DFT results

Crystal; Symmetry; Functional; Remark; Result
MnCr2TeO8; Cmmm; DFT (PBEsol); not the ground state; "electronic DOS in a window of about ±0.4 eV centered on the Fermi energy 0.342 states/eV per atom; spin polarization around the Fermi energy 54.59 %; maximum local spin moment 2.183 Bohr magnetons"
BiZrHf; I4mm; OFR2; -; electronic DOS in a window of about ±0.4 eV centered on the Fermi energy 0.728 states/eV per atom